With LDA, we obtain for a (11-20)-oriented surface of TiNbAlC [P-6m2] (7.7 Å thick film) an E$_{vac}$ − E$_{F}$ of 3.37 eV. Calculations on a (110)-oriented surface of LuNaSSe [I4$_{1}$md] (11.9 Å thick film) with GGA-PBEsol (remark: doubtful: it includes the strain energy of another functional's geometry) yield a γ$_{surf}$ of 0.69 J m⁻².